DFT results

Compound; Space group; Functional; Result
LiAg3In4Te8; P-4, no. 81; r²SCAN; formation energy -0.5 eV per atom
TlCuF6; R-3, no. 148; r2SCAN+U; "shear modulus 25 GPa; Young's modulus 62 GPa"